Q: What does HSE06@PBE give for GeSi5N8 (Pm, No. 6) (-4.5% (001) biaxial strain)?
A: The calculated E_gap is 5.45 eV.

Task: estimate the DFT (LDA) result for a 2D form of indium monotelluride.
Answer: calculated E_gap 1.59 eV

Task: estimate the DFT (r2SCAN) result for VTa2NbO8 (Pm, No. 6).
Answer: calculated E_gap 0.00 eV

Measurements on ZnO (F-43m) find a band gap of 3.27 eV (zinc blende).
Task: estimate the DFT (r2SCAN) result for B3 zinc oxide.
Answer: calculated E_gap 1.12 eV

Task: estimate the HSE06@PBE result for Pb3STe2 (I4/mmm, No. 139) (uniaxial ε_[001] = +2.4%, ε_⊥ = 0).
Answer: calculated E_gap 0.40 eV

As measured, GaP (F-43m) has a band gap of 2.27 eV (zincblende, 300 K, indirect).
Q: What does GW (G0W0 from PBE) give for 3C-gallium phosphide?
A: The calculated E_gap is 2.18 eV.

When AgI (F-43m) is measured, the band gap is 2.8 eV (zincblende).
Task: estimate the DFT (r2SCAN) result for AgI (F-43m).
Answer: calculated E_gap 1.76 eV

Q: What does MS2 give for a 2D form of WSSe (biaxially strained in plane by +0.75%)?
A: The calculated E_gap is 1.72 eV.